DFT results

Task: estimate the DFT (r2SCAN) result for YFe$_{11}$B (yttrium iron boride) (P4/nmm, #129).
Answer: shear modulus 51 GPa and Young's modulus 137 GPa

Task: estimate the the study of doping limits (r2SCAN+rVV10, against HSE06's band edges) result for Li$_5$MgSbSe$_2$ (Imm2, #44).
Answer: p-type doping limit above the valence-band top 0.35 eV and n-type doping limit below the conduction-band bottom 0.36 eV